| compound | symmetry | system | functional | remark | energy barrier for dissociative chemisorption of H₂O(g) with the chosen functional [eV] |
|---|---|---|---|---|---|
| monoclinic CeHfO₄ | No. 15 | (010) surface | DFT (r2SCAN) | on (010), with the saddle 0.60 eV below the gas | 0.00 |
| triclinic Y₄Zr₃O₁₂ | No. 2 | (111) surface | the study of a molecule's splitting in DFT (r²SCAN, on a path from the gas that only a learned potential relaxed) | on (111) | 0.00 |
| BaZn2O3 | Immm | (011) surface | DFT (r2SCAN) | on (011), with the saddle 1.01 eV below the gas | 0.00 |
| tetragonal Zr₃GeO₈ | No. 121 | (001) surface | DFT (r2SCAN) | on the second side of (001), with the saddle 0.89 eV below the gas | 0.00 |